Simulation summary

GGA-PBEsol predicts that a Bi dopant on a Se site (Bi_Se) (next to 2 Ge and 1 Sn) in a sheet of ordered Sn₀.₅Ge₀.₅Se (on 1 of 16 sublattice sites) (remark: doubtful) has a substitution energy E_sub of 1.42 eV.